DFT results

Hg3Ge23 in Pm-3n / r²SCAN / heat of formation: 0.04 eV per atom
La₂FeO₄ in I4/mmm, (103) surface / RPBE / RPBE ΔE_ads(*O): 0.01 eV / energy of adsorption of CO (GGA-RPBE): -0.55 eV / relative adsorption energy E_ad(O) − E_ad(CO) at the RPBE level: 0.56 eV
Ir₂ZnSi in Fm3̄m / r²SCAN / net magnetic moment μ: 0.00 Bohr magnetons per atom
Na5TlCo2Hf2V6O24 in C2/c / r²SCAN / calculated electronic band gap: 1.43 eV
Sn₂B₂O₇ in C2/m / r²SCAN / heat of formation: -2.08 eV per atom
La8Mo7O24 in P-1 / r2SCAN+U / net magnetic moment μ: 0.00 Bohr magnetons per atom
ThSe₂ (thorium diselenide) in P3̄m1 / r2SCAN+rVV10 / net magnetic moment μ: 0.00 Bohr magnetons per atom
BaAlAsO in Cmcm / r²SCAN / calculated electronic band gap: 0.35 eV
(SF6)(F2) in R-3, (10-17) surface / r2SCAN+rVV10 / γ_surf: 0.05 J/m^2
BiGaSn₂O₈ in Immm / r²SCAN / bulk modulus: 189 GPa
LiPbGaF₆ in P3̄1c / PBE0 / mean atomic volume: 13.8 Å³/atom
Hf₈B₁₆H in P3m1 / r²SCAN / mean atomic volume: 9.6 Å³/atom
Ta₅S₈ in C2/m / r2SCAN+rVV10 / interlayer slip barrier per unit area: 1.95 meV/Å^2 / sliding energy barrier (higher value if there are two interlayer gaps): 1.95 meV/Å^2
NbNF in P4/mmm / r²SCAN / net magnetic moment μ: 0.00 Bohr magnetons per atom
ZnBeSe₂ in I4̄2d / the study of doping limits (r2SCAN, against HSE06's band edges) / E_F − E_V at the p-type doping limit: -0.51 eV / n-type pinning energy below the CBM: 0.86 eV
Cu3As in P63/mmc, (30-31) surface / r²SCAN / γ_surf: 0.89 J/m^2